According to r2SCAN, the (100) surface of FeRu16Si15 (Fm-3m) has a surface energy per unit area of 2.44 J m-2.

At the r2SCAN level, tetragonal RhCu4 (I4/m) shows a calculated density of 9.88 g/cc, an energy relative to the most stable decomposition products of 23 meV atom⁻¹, a cohesion energy of 4.18 eV atom⁻¹ and a DOS at the Fermi level of 0.37 per eV per atom.

According to r2SCAN, tetragonal ScHf2Sb (I-4) has a magnetic moment per atom of 0.00 μB/atom.

At the HSE06 level, tetragonal NbXe8I7F56 (I4) shows a theoretical E_gap of 4.71 eV.

At the r2SCAN level, stannite Cu2ZnGeS4 shows a calculated density of 4.41 g/cc, an energy relative to the most stable decomposition products of -1 meV atom⁻¹ and a cohesion energy of 3.68 eV atom⁻¹. When it is measured, the density is 4.354 g/cm³ (stannite, 300 K, X-ray).

According to r²SCAN+U+rVV10, Mn2Ti3O8 (C2/m) has a calculated density of 4.33 g/cc and an energy relative to the most stable decomposition products of 41 meV atom⁻¹.

According to r²SCAN0, cubic Sr7MgSn8F48 (Fm-3m) has a calculated density of 3.25 g/cc and an energy relative to the most stable decomposition products of 25 meV atom⁻¹.

According to HSE06, Ba3V2O8 (R-3m) has a formation energy per atom of -2.98 eV atom⁻¹.